First-principles data

Within DFT-PBE, Sc_Zr in ZrN (zirconium nitride) [No. 139] (+3% biaxial strain in the (001) plane, 1/16 doping) is found to have a density of states within about 0.4 eV of the Fermi level of 0.344 states/eV per atom.
A neutral N interstitial in Nb2InC MAX phase [P63/mmc] (32-atom cell) was studied in DFT-PBE, where its density of states within about 0.4 eV of the Fermi level equals 0.489 states/eV per atom.
Within RPBE, a sheet of TaS2 is found to have a density of states within about 0.4 eV of the Fermi level of 0.440 states/eV per atom.
Within DFT-PBE, Ti2CN [No. 141] is found to have a density of states within about 0.4 eV of the Fermi level of 0.306 states/eV per atom.
W3TaSi8 [No. 69] was studied in DFT-r2SCAN, where its density of states within about 0.4 eV of the Fermi level equals 0.210 states/eV per atom.
Neutral C_i in TaSi3C4 [No. 156] (simulation box of 32 atoms) was studied in DFT-PBEsol, where its density of states within about 0.4 eV of the Fermi level equals 0.197 states/eV per atom.
Within DFT-PBEsol, Nb_V in rock salt vanadium carbide [No. 225] (substituted fraction x = 1/16) is found to have a density of states within about 0.4 eV of the Fermi level of 0.539 states/eV per atom.
Within DFT-r2SCAN, neutral Pb_Si in Pb2SnSiGe4 [No. 38] (simulation box of 32 atoms) is found to have a density of states within about 0.4 eV of the Fermi level of 0.118 states/eV per atom.
Molybdenum-site vanadium in MoW2N3 [No. 8] (substituted fraction x = 1/6) was studied in r²SCAN+D3(BJ), where its density of states within about 0.4 eV of the Fermi level equals 0.502 states/eV per atom.
Within LAK, Ta2Si (ditantalum silicide) [No. 140] is found to have a density of states within about 0.4 eV of the Fermi level of 0.502 states/eV per atom.
C_P (next to 3 Ta and 3 W) in MoWTaP3 [No. 156] (substituted fraction x = 1/12) was studied in DFT-r2SCAN, where its density of states within about 0.4 eV of the Fermi level equals 0.373 states/eV per atom.
As_Ge in diamond-cubic germanium [No. 227] (substituted fraction x = 1/32) was studied in DFT-PBEsol, where its density of states within about 0.4 eV of the Fermi level equals 0.186 states/eV per atom.